Zn3BeS4 (#160); HSE; net moment 0.00 μB per atom